Calculated properties

atomic nitrogen adsorbed on the Ru(0001) surface at a cyclopentadienyl precoverage of 1.9 nm⁻², surface cell area 1.59 nm² / optB88-vdW//rev-vdW-DF2 (remark: the same calculation in rev-vdW-DF2 missed its lab check on clean surfaces; the clean surface's cell may differ in width) / adsorption energy difference from the bare surface (positive if weaker): 0.03 eV